First-principles data

Sc$_{2}$In$_{2}$AlGa$_{2}$N$_{7}$ [#8]; HSE12s; calculated E$_{gap}$: 3.16 eV
Cu$_{2}$Ge(001) slab [#129], film thickness 11.9 Å; DFT-PBEsol; vacuum work function: 4.69 eV
CuO [#131], Ge substitutional on O, dopant: Ge, 25%; DFT-r2SCAN; N(E) within ~0.4 eV of E$_{F}$: 0.127 states/eV per atom
4H-CdBr$_{2}$; mTASK; electron effective mass: 0.47 m_0
Cs$_{3}$Au$_{2}$I [#123], neutral vacancy on the Au sublattice, periodic cell with 24 atoms; DFT-PBEsol (remark: doubtful); net magnetic moment of the simulation cell (spin only): 0.482 μ_B; largest atomic spin magnetic moment: 0.005 μ_B
Mn3Co4Al [I4/mmm], neutral Mn-on-Co antisite, 32-atom cell; DFT-PBEsol (remark: doubtful); N(E) within ~0.4 eV of E$_{F}$: 0.658 states/eV per atom; spin polarization P close to the Fermi level: 73.60 %; net magnetic moment of the simulation cell (spin only): 45.99 μ_B; largest atomic spin magnetic moment: 2.783 μ_B
C40 CrSi$_{2}$(0001) slab, film thickness 6.3 Å; DFT-r2SCAN; vacuum work function: 4.19 eV; vs observed: CrSi2 (P6222): work function 3.78 eV
Sc$_{2}$NiAl(110) slab [#123], film thickness 9.1 Å; DFT-PBEsol; vacuum work function: 3.76 eV
In$_{7}$AlAs$_{3}$Sb$_{5}$ [#156], neutral vacancy on the Sb sublattice (site 5 of 5), pure-element reservoirs, 48-atom supercell; r2SCAN+D4 (remark: doubtful); ΔE$_{f}$: 2.31 eV
Y$_{3}$Fe$_{4}$Ga$_{4}$(001) slab [#217], film thickness 7.3 Å; DFT-HSE06; N(E) within ~0.2 eV of E$_{F}$: 0.498 states/eV per atom; spin polarization P close to the Fermi level: 15.18 %; largest atomic spin magnetic moment: 2.837 μ_B
HfZr$_{2}$N(010) slab [#71], film thickness 4.4 Å; DFT-HSE06; vacuum work function: 3.20 eV
MgZn$_{2}$O$_{3}$(11$\bar{2}$0) slab [#164], film thickness 4.5 Å; DFT-PBEsol (remark: doubtful); vacuum work function: 4.57 eV